Calculated properties

Task: estimate the DFT (PBE) result for molybdenum (Mo).
Answer: DOS within ~0.2 eV of E_F 0.617 states/eV per atom and average electron speed at the Fermi level 7.960 10⁵ m/s